Simulation summary

Mg18GeSe6S13 in R3
functional: r²SCAN+rVV10
heat of formation: -1.53 eV atom⁻¹

Re$_2$W$_3$Ta$_2$Sc$_2$(001) slab in #139
functional: r²SCAN+rVV10
work function Φ: 3.06 eV

TiPt$_2$S$_6$(0001) slab in #164
functional: r²SCAN+rVV10
specific surface energy: 0.19 J m⁻²

Rh$_{15}$IrB$_{16}$O$_{48}$ in #148
functional: B3LYP
theoretical band-gap energy: 2.90 eV

Mg$_2$ScO$_5$B(111) slab in #55
functional: G0W0@r²SCAN, with the vacuum from r²SCAN
remark: about 0.4 eV less on a face of like energy
EA (G0W0, most stable surface): 0.57 eV
G0W0 ionization potential of the most stable surface: 7.68 eV

ZnI$_2$ in #1
functional: r2SCAN
incompressibility: 11 GPa

BaSiSe$_2$S(101) slab in #62
functional: r2SCAN
specific surface energy: 0.36 J m⁻²

PdHf8Ti15O48 in Cm
functional: r2SCAN
V/N: 11.5 Å^3/atom

Sn$_7$Zn$_{16}$TeO$_{32}$ in #12
functional: r²SCANh
total magnetic moment per atom: 0.00 Bohr magnetons per atom

NASICON-type NaSn$_2$P$_3$O$_{12}$ in #148
functional: r2SCAN
incompressibility: 62 GPa

IrRhSb in #62
functional: r2SCAN
total magnetic moment per atom: 0.00 Bohr magnetons per atom

FeLa$_6$Te$_8$ in #82
functional: r²SCAN+rVV10
total magnetic moment per atom: 0.00 Bohr magnetons per atom

GeV$_2$O$_5$ in #63
functional: r2SCAN
total magnetic moment per atom: 0.00 Bohr magnetons per atom

Pd$_2$Zr$_3$NaN in #227
functional: PBEsol
ρ$_{calc}$: 7.60 g cm⁻³
energy relative to competing phases: 235 meV/atom
DOS at the Fermi level: 0.63 per eV per atom

Au$_2$Cu$_3$Y(02$\bar{2}$1) slab in #160
functional: r2SCAN
specific surface energy: 1.43 J m⁻²

CuBe3AlO5 in P63mc
functional: r²SCAN+U
heat of formation: -2.77 eV atom⁻¹

BiInHf2O8 in P2
functional: HSE06
theoretical band-gap energy: 2.91 eV

Ti$_2$La$_2$Si$_2$O$_{11}$ in #14
functional: r2SCAN
shear elastic modulus: 44 GPa
Young's modulus E: 117 GPa

In$_2$Au$_6$Cu in #189
functional: PBEsol
heat of formation: -0.07 eV atom⁻¹

Al$_2$La$_5$BaO$_2$ in #123
functional: r²SCAN+rVV10
incompressibility: 64 GPa

BiSbTeS$_2$ in #62
functional: r²SCAN+D4
incompressibility: 31 GPa

SrSi$_7$P$_{10}$ in #1
functional: HSE06
theoretical band-gap energy: 1.36 eV

ZrHf$_4$N$_5$ in #87
functional: r2SCAN
remark: 100% if the elements aren't told apart
largest {hkl} Wulff area fraction: 67 %

Fe5Al2Ge in P4/nmm
functional: r2SCAN
total magnetic moment per atom: 1.48 Bohr magnetons per atom

SnAg$_4$Ge$_3$P$_4$H$_{12}$I$_8$Br$_4$ in #1
functional: a calculation of effective masses (r²SCAN on HSE06's structure, without spin-orbit coupling)
energy separation between the VBM and the opposite-spin valence band edge: 0.00 eV

Ba3Pt2ZrO9 in P63/mmc
functional: HSE06
theoretical band-gap energy: 3.69 eV

ZrSe$_2$ in #227
functional: optB86b-vdW
heat of formation: -1.36 eV atom⁻¹

Al$_3$MnSc$_2$(12$\bar{3}$2) slab in #166
functional: r2SCAN
work function Φ: 3.84 eV

Al$_2$In$_6$ZnGeN$_{10}$ in #1
functional: r2SCAN
shear elastic modulus: 74 GPa
Young's modulus E: 192 GPa

BeAs$_2$O$_6$ in #15
functional: r²SCAN+rVV10
electron density-of-states effective mass: 0.55 m₀
hole density-of-states effective mass: 3.97 m₀
smallest vertical gap to the next band up among states near the conduction band edge: 0.77 eV
lightest principal electron mass: 0.52 m₀
maximum directional electron effective mass: 0.63 m₀
energy separation between the CBM and the opposite-spin conduction band edge: 0.00 eV

In7Cl9 in Pa-3, (111) surface
functional: r²SCAN+rVV10
remark: perhaps lowered by a distortion
specific surface energy: 0.25 J m⁻²

La4NiAu3Pb4 in P-43m
functional: r2SCAN
heat of formation: -0.77 eV atom⁻¹